DFT results

[PBEsol on r2SCAN geometries] tungsten (W) (Im-3m), Ga substituting for W at the (112) coherent twin boundary (remark: not checked against measurements): segregation energy at the site closest to the fault plane (negative = bound) = 0.055 eV, segregation energy at the lowest-energy site near the fault (negative = bound) = -0.294 eV